Computed values

Formula, Space group, Case, Theory, Remark, Result
monoclinic CsRbAgSb, P21/m, -, r2SCAN, doubtful, electron band mass 0.45 m0
hexagonal Zr3Cu4Ge2, P-62m, -, PBEsol, doubtful, phonon-limited in-plane resistivity ρab at 300 K 82.11 μΩ·cm; c-axis ρe-ph at 300 K 77.09 μΩ·cm; dimensionless electron–phonon coupling λel-ph 0.259; average distance an electron travels between collisions at 300 K 5.340 nm
CsCaP, P4/nmm, -, r2SCAN+D3(BJ)-ATM+SOC, -, calculated bandgap energy 1.89 eV
rhombohedral LuAuSTe, R-3m, -, rVV10, -, mean atomic volume 26.8 Å³/atom
tetragonal Ir2PdSi2, P4/mbm, -, SevenNet-0 (machine-learned potential), -, Hill shear modulus 32.92 GPa; Young's modulus (Voigt–Reuss–Hill average) 94.54 GPa; elastic constant C11 288.6 GPa; elastic constant C12 262.8 GPa; elastic constant C13 196.2 GPa; elastic constant C33 325.8 GPa
tetragonal Al5P2As3, I-4m2, -, WC, -, mean atomic volume 22.2 Å³/atom
tetragonal Cs4H3F, I4/mmm, -, r2SCAN, without LO-TO splitting, highest phonon wavenumber at q = 0 (without LO–TO splitting) 587 cm-1
tetragonal TiCo2Pt, P4/mmm, -1.5% biaxial strain in the (001) plane, SevenNet-l3i5 (machine-learned potential), without LO-TO splitting, highest phonon wavenumber at q = 0 (without LO–TO splitting) 238 cm-1
orthorhombic ZrCuAl2, Cmcm, -, r2SCAN, -, theoretical density 5.346 g cm⁻³; mean nearest-neighbour distance 2.587 angstrom; lattice parameter a 4.010 angstrom; unit-cell parameter b 9.801 angstrom; lattice constant c 6.598 angstrom; mean Cu-site bond distance (CN = 9) 2.635 angstrom
B19 MoRh, -, +3% shear strain between [100] and [001], HSE06, without LO-TO splitting, highest phonon wavenumber at q = 0 (without LO–TO splitting) 242 cm-1
orthorhombic TaNb2, Cmcm, -, HSE06, -, wavenumber of the lowest-lying optical phonon at the Brillouin zone centre (negative if imaginary) 90.01 cm-1
monoclinic Ca3S2BrCl, Cm, -, PET-OMat-S (machine-learned potential), -, mean atomic volume 28.0 Å³/atom
trigonal HfZrSe2Te2, P-3m1, +1% biaxial strain in the (0001) plane, r2SCAN+D3(BJ), -, wavenumber of the lowest-lying optical phonon at the Brillouin zone centre (negative if imaginary) 21.30 cm-1
Sb2Te2SeS, P-1, -, PET-OMAD-S+D3(BJ) (machine-learned potential), -, θD from the mean sound velocity 168.0 K
orthorhombic Ti3InC, Cmmm, -, LDA, -, mean density of states in a window of roughly ±0.2 eV centred on EF 0.543 states/eV per atom
triclinic CF5NS2, P-1, at 3 GPa, r2SCAN+D3(BJ), -, wavenumber of the lowest-lying optical phonon at the Brillouin zone centre (negative if imaginary) 56.93 cm-1
hexagonal Hf2GeN, P63/mmc, -1.2% biaxial strain in the (0001) plane, rev-vdW-DF2, -, mean density of states in a window of roughly ±0.2 eV centred on EF 0.343 states/eV per atom; elastic strain energy 2.531 meV per atom; average of the two in-plane principal stresses (tension taken as positive) -2.457 GPa
triclinic SnGe7Si4, P1, -, MACE-MPA-0 (machine-learned potential), -, mean atomic volume 23.1 Å³/atom
tetragonal K2NaNbSe4, I-42m, -, PBEsol, -, elastic constant C13 6.91 GPa; elastic constant C33 41.41 GPa; elastic constant C44 0.42 GPa; Poisson's ratio (Hill) 0.398
monoclinic K2Li2Cd2Se3S, C2, on the lattice of Rb2Li2Cd2Se3S, PBEsol, -, wavenumber of the lowest-lying optical phonon at the Brillouin zone centre (negative if imaginary) 42.80 cm-1; one-third of the trace of the high-frequency dielectric tensor 5.112; orientationally averaged refractive index in the long-wavelength limit 2.261
tetragonal MoRu3Al2, P4/mmm, -, PET-OMAD-S (machine-learned potential), -, elastic constant C44 134.2 GPa; Poisson's ratio (Hill) 0.296; longitudinal wave velocity of the polycrystalline aggregate 6.375 km s⁻¹; isotropic aggregate VS 3.433 km s⁻¹; θD from the mean sound velocity 478.4 K
monoclinic Nb4Pd, C2/m, -, HSE06, -, mean atomic volume 17.1 Å³/atom
trigonal NaCaScF6, P3, -, DD-RSH-CAM, -, calculated bandgap energy 13.40 eV
hexagonal Ti6InSn2, P-62m, -, r2SCAN, -, phonon-limited in-plane resistivity ρab at 300 K 188.4 μΩ·cm; c-axis ρe-ph at 300 K 30.91 μΩ·cm; dimensionless electron–phonon coupling λel-ph 0.403; average distance an electron travels between collisions at 300 K 2.852 nm
orthorhombic Sc2S2Te, Immm, -, PBEsol, -, ΔHf -1.70 eV atom⁻¹
Ru7Cu, Fm-3m, -, r2SCAN, -, theoretical density 11.96 g cm⁻³; mean nearest-neighbour distance 2.665 angstrom; lattice parameter a 7.537 angstrom; mean Ru-site bond distance (CN = 12) 2.665 angstrom
Ti4RhPd, P4/mmm, -3% biaxial strain in the (001) plane, AM05, -, mean density of states in a window of roughly ±0.2 eV centred on EF 0.667 states/eV per atom; elastic strain energy 15.20 meV per atom; average of the two in-plane principal stresses (tension taken as positive) -4.570 GPa
orthorhombic La4NiAl3, Pmm2, on the lattice of La4NiGa3, r2SCAN, -, calculated bandgap energy 0.00 eV
orthorhombic Al4N3Sb, Pmm2, on the lattice of Al4N3As, PBEsol, -, mean density of states in a window of roughly ±0.2 eV centred on EF 0.122 states/eV per atom
tetragonal MgIn2SiN4, I-42m, -, r2SCAN+D3(BJ)-ATM, -, mean atomic volume 12.8 Å³/atom
orthorhombic Sn2Pb3Si3, Cmm2, +1% biaxial strain in the (001) plane, vdW-DF-cx, -, mean atomic volume 31.8 Å³/atom
MoPt2-type VNi2, -, +1.6% biaxial strain in the (010) plane, r2SCAN, without LO-TO splitting, highest phonon wavenumber at q = 0 (without LO–TO splitting) 272 cm-1